Simulation summary

Calculations on MnNiAs<sub>2</sub>O<sub>6</sub> [C2/c] with PBE+U yield an enthalpy of formation of -1.55 eV atom⁻¹.
Experiment gives GeTe (R3m) a formation enthalpy of -33.4 kJ/mol (298 K). With PBE, we obtain for rock-salt GeTe an enthalpy of formation of -0.08 eV atom⁻¹.
With PBE+U, we obtain for Be7EuAu3 [R-3c] an enthalpy of formation of -0.01 eV atom⁻¹.
Calculations on HfZrO<sub>4</sub> [R-3m] with vdW-DF-cx (remark: doubtful: it includes the strain energy of another functional's geometry) yield an enthalpy of formation of -3.65 eV atom⁻¹.
Calculations on AgInTcCl6 [R3] with r2SCAN+SOC (remark: doubtful: it includes the strain energy of another functional's geometry) yield an enthalpy of formation of -0.89 eV atom⁻¹.
Calculations on In<sub>2</sub>ZrN<sub>2</sub>S<sub>2</sub> [P-6m2] with PET-OMAD-S (machine-learned potential) yield an enthalpy of formation of -0.47 eV atom⁻¹.
With SevenNet-0 (machine-learned potential), we obtain for ScBiO<sub>3</sub> [R3c] an enthalpy of formation of -2.42 eV atom⁻¹.
Calculations on WVO4 [P2/m] with r2SCAN (remark: doubtful: it includes the strain energy of another functional's geometry) yield an enthalpy of formation of -2.40 eV atom⁻¹.
Calculations on KLaTi2O6 [Amm2] with PBE yield an enthalpy of formation of -3.03 eV atom⁻¹.
With vdW-DF-cx, we obtain for ScB<sub>5</sub>P<sub>6</sub> [Amm2] (remark: doubtful: it includes the strain energy of another functional's geometry) an enthalpy of formation of 0.20 eV atom⁻¹.
Calculations on HfSi<sub>3</sub>O<sub>8</sub> [Fmm2] with rSCAN (remark: doubtful: it includes the strain energy of another functional's geometry) yield an enthalpy of formation of -3.04 eV atom⁻¹.
Calculations on In<sub>8</sub>P<sub>3</sub>As<sub>5</sub> [Amm2] with PBEsol yield an enthalpy of formation of -0.19 eV atom⁻¹.